We ran PET-OMat-S (machine-learned potential) on TaNb$_3$Ga$_2$B$_2$ (space group No. 8) and found that its transverse speed of sound in a polycrystal is 3.259 km/s and its elastic Debye temperature is 433.6 K.
When Li$_2$Zn$_2$PSb (space group No. 160) is calculated with r²SCAN, the electron effective mass is 0.13 m_e.
When TiHfIr$_2$ (space group No. 123) (cell parameters taken from ScHfIr$_2$) is calculated with PBEsol, the mean distance to the nearest neighbour is 2.742 Å and the mean distance from the Ti site to its 14 nearest neighbours is 2.916 Å.
We ran LDA on ditungsten boride (space group No. 140) and found that its density of states within about 0.2 eV of the Fermi level is 0.568 states/eV per atom.